Calculated properties

Formula & Space group & Case & Theory & Remark & Result \\
\hline
rock salt-type AlN:Be,Ge (16.7% Be, 16.7% Ge, relative to all cations) & - & cell and ions relaxed to zero stress, single Al$_{32}$Be$_8$Ge$_8$N$_{48}$ SQS cell & r²SCAN+rVV10 & - & effective coordination of N atoms 5.4; mean bond distance of N to its bonded neighbours 1.979 Å \\
Ta & #229 & randomly distributed substitutional Ru on Ta sites, 12.0 defects per 100 lattice sites, static lattice, directionally averaged & LDA + Kubo-Greenwood on PBEsol geometries & - & ρ$_{res}$ 18.4 μΩ-cm; residual resistivity per unit defect concentration 1.5 μΩ cm per % of sites \\
the aqueous oxidation of the Ge-H bond of Ge(SiH3)(OH)2-H (a cluster model of SiGe) by H2O2 & - & 3 further explicit waters, etchant at 1 mol/L, multistep oxidation & LC-ωPBE-D3(BJ)/SMD//B3LYP-D4 & this method missed its lab check; the change with temperature is unreliable; ωB97M-V's barriers for Ge and SiGe are far above those from measured etch rates & log10(k$_{Eyring}$/s⁻¹) per bond at 80 °C with 1 mol/L etchant -13.9 \\
amorphous indium-gallium oxide (1:2 In:Ga) & - & O atom (bonded to 1 In and 2 Ga; 2.43 Å from the defect) at an O vacancy holding two H (charge +2; as one H on metal and a hydroxyl; the missing O was bonded to 3 Ga; nearest metals Ga at 1.8 Å, Ga at 2.3 Å, Ga at 2.7 Å, Ga at 3.0 Å and Ga at 3.0 Å) & HSE06 on r²SCAN geometries & such values missed their lab check; a learned potential made the glass & ¹⁷O quadrupole coupling constant (C_Q) 6.15 MHz \\